| Compound | Symmetry | System | Theory | Remark | Result |
|---|---|---|---|---|---|
| monoclinic HfO$_2$ | P2$_1$/c, no. 14 | H interstitial defect next to Sn substituting for Hf, spin state with total moment 0 μB for defect charge +1 and 1 μB for defect charge 0 | r²SCAN | one charge is never the lowest (negative U); such values missed their lab check | structural relaxation energy of the q = +1 state from the atomic positions of the q = 0 state 1.24 eV; Huang–Rhys factor for lattice relaxation after the charge-state change 0 → +1, evaluated in charge state +1 23; effective mode energy in charge state +1, one-dimensional +1/0 configuration coordinate 49 meV; effective mode energy in charge state 0, one-dimensional +1/0 configuration coordinate 40 meV |
| zinc-blende SiGe | - | Ag substituting for Si, atomically ordered alloy, net magnetization 2 μB/cell (q = -1), 1 μB/cell (q = -2) | r²SCAN | the spin is unsure; such values missed their lab check | structural relaxation energy of the q = -1 state from the atomic positions of the q = -2 state 0.06 eV; Huang–Rhys factor for lattice relaxation after the charge-state change -2 → -1, evaluated in charge state -1 5.7; effective mode energy in charge state -1, one-dimensional -1/-2 configuration coordinate 11 meV; structural relaxation energy of the q = -2 state from the atomic positions of the q = -1 state 0.07 eV; Huang–Rhys factor for lattice relaxation after the charge-state change -1 → -2, evaluated in charge state -2 5.2; effective mode energy in charge state -2, one-dimensional -1/-2 configuration coordinate 14 meV |
| the gas-phase dissociation HfCl2(NH3)⁻ (in loosely held pieces) → HfCl(NH3) + Cl⁻ | - | - | ωB97M-V//ωB97X-D3(BJ) | not checked against measurements | ΔE of dissociation at 0 K 2.06 eV |
| alpha-Al2O3 | R-3c | La on Al's site next to Zr on Al's site, charge 0, spin 1/2, about C3 symmetry | r²SCAN on HSE06 geometries | - | total spin population on the Al atoms 0.02 electrons; total spin population on the La atoms 0.12 electrons; total spin population on the O atoms 0.28 electrons; total spin population on the Zr atoms 0.59 electrons |
| interstitial H near the interface of HfO2 on In-terminated InAs(001) | - | 7.1 Å into the InAs from interface 2, the lower cation-terminated (001) face of InAs against HfO2, bonded to 1 As at charge +1, bonded to 1 In at charge -1, Fermi level at the VBM of InAs, against H2 molecules | HSE06 | one site in one model; not checked against measurements | formation energy of the 0 charge state 1.78 eV |
| hydroxyl-covered monoclinic ZrO$_2$($\bar{1}$11) with a bridging OH density of 4.5 × 10¹⁴ cm⁻² | - | surface Zr atom (bonded to 6 O, and to Cl of the adsorbate; 1.5 Å below the adsorbate-free surface's top heavy atom; one of 2 alike) beside intact adsorbed HfCp2Cl2, at a coverage of 0.75/nm² | r²SCAN ΔSCF on r²SCAN+rVV10 geometries | its lab check passed, but had no case like this; partly dissociated, with a bond stretched by over 18%; its calibration, in a metal, may not carry over; at best metastable, as a reacted form is lower; a bond of the surface opens; less sure for a transition metal in a compound | Zr 3d5/2 core ionization energy (relative to the vacuum level of the surface with no adsorbate, calibrated using one experimental peak) 186.20 eV |
| vapor-phase conversion of SnCl$_2$ and GeH$_3$ into SnCl and GeH$_3$Cl by an abstraction mechanism | - | - | r²SCAN-D4//ωB97X-D3(BJ) | the same calculation in ωB97M-V missed its lab check on activation energies; the saddle lies below the separated products | activation enthalpy at 298 K relative to the separated reactants on the doublet surface -17.7 kJ/mol |
| MgF$_2$ | P4$_2$/mnm, no. 136 | rutile-type structure, shear on (010) along [001], other stresses relaxed | r²SCAN | - | volume strain ε$_V$ under 38.5% applied shear strain 1.0 %; volume strain ε$_V$ under 40.2% applied shear strain 1.3 %; volume strain ε$_V$ under 42% applied shear strain 2.0 % |
| a-In–Ga–Zn–O with cation ratio In:Ga:Zn = 10:1:1 | - | O atom (bonded to 2 In and 1 Zn; 3.76 Å from the defect) at an O vacancy (charge 0; the missing O was bonded to 2 In and 1 Ga; nearest metals Ga at 1.5 Å, In at 1.6 Å, In at 2.3 Å, In at 3.2 Å and In at 3.5 Å) | r²SCAN | such values missed their lab check; a learned potential made the glass | ¹⁷O quadrupole coupling constant (C_Q) 3.94 MHz; EFG asymmetry parameter η 0.08 |
| rs-GaN with 4.17 cation% Mg and 4.17 cation% Ge | - | fully relaxed, single Ga$_{44}$Mg$_2$Ge$_2$N$_{48}$ SQS | HSE06 on r²SCAN+rVV10 geometries | not checked against measurements | valence-band maximum relative to that of the wurtzite phase, aligned at the anions 0.10 eV; conduction band minimum relative to that of the wurtzite phase, anion-aligned -1.26 eV |
| reaction IrCp(CO)2* + H* → Ir(CO)2* + CpH* on Ir(111) | - | - | harmonic transition-state theory on optB88-vdW//rev-vdW-DF2 | the same calculation in rev-vdW-DF2 missed its lab check on barriers; an adsorbate's ring lies on the surface, and has nearly left its metal; the saddle is only one stage's, and another may be higher; a lower path, on which other bonds change too, may exist; DFT didn't follow the whole path | log10 of the forward rate coefficient in s⁻¹ per surface site at 200 °C, for unit coverages of the reactants 1.4; log10 of the forward rate coefficient in s⁻¹ per surface site at 300 °C, for unit coverages of the reactants 3.6; log10 of the forward rate coefficient in s⁻¹ per surface site at 400 °C, for unit coverages of the reactants 5.0 |
| a-In–Ga–Zn–O with cation ratio In:Ga:Zn = 2:1:3 | - | O atom (bonded to 1 In, 1 Ga and 1 Zn; 3.34 Å from the defect) at an O vacancy (charge 0; the missing O was bonded to 1 In and 2 Zn; nearest metals Zn at 1.2 Å, In at 1.8 Å, Zn at 2.5 Å, Zn at 3.3 Å and Zn at 3.3 Å) | LAK on r²SCAN geometries | such values missed their lab check; a learned potential made the glass | ¹⁷O quadrupole coupling constant (C_Q) 4.21 MHz |
| bare Rh(111) surface | - | band of the antisymmetric C-H stretch of CH3 bonded to O (2 modes per cell) at the reacting site before the step OMe* + H* → MeOH (earlier: MeOH dissociates at a bond to H), computational cell 1.0 nm² in area | rev-vdW-DF2 | not checked against measurements | infrared intensity per cell for polarization perpendicular to the surface 0.0 km/mol |
| indium gallium oxide (amorphous, 2 In per 1 Ga) | - | H atom (of a hydroxyl; nearest O at 0.981 and 1.80 Å; its O has In at 2.09 Å (which has 5 O), In at 2.12 Å (6 O)) at an O vacancy holding two H (charge +2; as one H on metal and a hydroxyl; the missing O was bonded to 2 In and 2 Ga; nearest metals Ga at 1.9 Å, In at 2.2 Å, In at 2.3 Å, Ga at 3.3 Å and Ga at 3.5 Å) | HSE06 on r²SCAN geometries | such values missed their lab check, which had only other elements; a learned potential made the glass | electric quadrupole coupling constant C_Q of the ²H nucleus 0.243 MHz; EFG asymmetry parameter η 0.07 |
| gas-phase abstraction Ru(acac)2(CO)2 + CH3 → Ru(CH3C(O)CHC(CH2)O)(acac)(CO)2 + CH4 | - | acac: acetylacetonate | ωB97X-D3(BJ) | - | reaction entropy ΔS$_r$ (298 K, 1 bar) -7.0 J/(mol K); zero-point energy difference (products minus reactants) 4.8 kJ/mol |
| 4H-SiC | P63mc | As on Si's site next to Mg on Si's site, 4H polytype, charge 0, spin 1/2, on the quasi-cubic site of Si and the quasi-cubic site of Si, about C1 symmetry, nucleus: C with 4 Si at 1.88 to 1.90 Å, 2.87 Å from the atom with the most spin, the lower in isotropic coupling's size of 2 such | PBEsol on HSE06 geometries | - | carbon-13 contact hyperfine coupling 10.7 MHz; b(¹³C) (where A∥ = a + 2b) 6.10 MHz; net unpaired spin inside the atomic Voronoi polyhedron 0.057 electrons |
| rutile SnO$_2$ | - | Ir substituting for Sn, charge +2, spin 1/2, about D2h symmetry, nucleus: O with 1 Ir at 1.87 Å and 2 Sn at 2.24 Å, 1.87 Å from the atom with the most spin, mean of 2 alike | HSE06 | - | ¹⁷O HFC principal value A$_{ii}$ (lowest in magnitude) 2.36 MHz; oxygen-17 hyperfine interaction tensor eigenvalue with the middle absolute value -22.8 MHz; principal component of A(¹⁷O) with the largest absolute value 45.0 MHz; core-polarization contribution to the ¹⁷O isotropic hyperfine coupling constant -6.25 MHz |
| OH-terminated α-cristobalite SiO$_2$(101) with 4.9 single Si-OH groups per nm² | - | band of the Hf-N stretch of N bonded to two C and Hf (mixed with the rock of CH3 bonded to C; the highest in wavenumber of 3 such; one mode per cell) at the reacting site after the step O-H* + Hf(NEtMe)4 → O-Hf(NEtMe)3* + HNEtMe, computational cell 1.6 nm² in area | rev-vdW-DF2 | the product may have lower forms | mean length of the bonds involved in the stretch 2.029 Å |
| NiAl | Pm$\bar{3}$m, no. 221 | defect complex of Mn_Al with off-centre C_Ni, structure type: CsCl, supercell: 108 sites, pair distance: 1.90 Å, site-to-site distance: 2.48 Å, shared host neighbors: 3, C coordination: 1 Ni + 3 Al | RPBE on rescaled r²SCAN geometries | not checked against measurements; the lone C has another site of nearly the same energy; may include binding to the vacancy beside C | binding energy E$_b$ (positive values indicate an attractive interaction) 0.682 eV |
| Fe | Im$\bar{3}$m, no. 229 | B$_{\mathrm{i}}$ migration, FM, at the highest saddle point for 3D diffusion, B coordinated by 4 Fe | RPBE | rough, from a coarse k-mesh | relaxation volume 12.2 Å^3 |
| indium gallium oxide (amorphous, 1 In per 1 Ga) | - | O atom (bonded to 3 In and 1 Ga; 3.74 Å from the defect) at an O vacancy (charge +2; the missing O was bonded to 3 In; nearest metals In at 2.7 Å, In at 2.7 Å, Ga at 2.8 Å, In at 2.9 Å and In at 3.2 Å) | r²SCAN | such values missed their lab check; a learned potential made the glass | ¹⁷O quadrupole coupling constant (C_Q) 2.17 MHz; EFG asymmetry parameter η 0.31 |
| indium zinc oxide (amorphous, 1 In per 1 Zn) | - | Zn atom (bonded to 4 O; 2.85 Å from the defect) at interstitial H (charge +1; as a hydroxyl; nearest metals In at 2.6 Å, In at 2.6 Å, In at 2.8 Å, Zn at 2.9 Å and Zn at 3.1 Å) | HSE06 on r²SCAN geometries | such values missed their lab check; a learned potential made the glass | nuclear quadrupole coupling constant C_Q of ⁶⁷Zn -15.4 MHz |
| MFM capacitor of wurtzite-structure Al$_{0.67}$Sc$_{0.33}$N (0001) on Pt(111) and under Pd(111), with the electrodes shorted | - | 8 cation planes thick, ordered alloy with zigzag chains of the rarer cation, fcc Pt and fcc Pd strained to fit the film, abrupt single-domain model, at the bottom electrode | spin-polarized r²SCAN+rVV10 on geometries relaxed without spin | the same calculation in r2SCAN+rVV10 missed its lab check; includes any change in the interface's bonding | Φ$_n$(P away from electrode) − Φ$_n$(P toward electrode) -0.33 eV |
| amorphous In-Ga-Zn oxide (In:Ga:Zn = 2:3:1) | - | O atom (bonded to 1 In, 2 Ga and 1 Zn at 1.88 to 2.54 Å), defect-free, quenched sample 7 | r²SCAN | such values missed their lab check; a learned potential made the glass | ¹⁷O quadrupole coupling constant (C_Q) -2.06 MHz; EFG asymmetry parameter η 0.15 |